DFT results

formula, symmetry, case, functional, electronic DOS in a window of about ±0.2 eV centered on the Fermi energy [states/eV per atom]
TiAl4, R-3m, "(11-20) surface plane, 4.4 Å film", DFT (PBEsol), 0.730
rock-salt TiN, Fm-3m, "(110) surface plane, 9.0 Å film", DFT (PBE), 0.407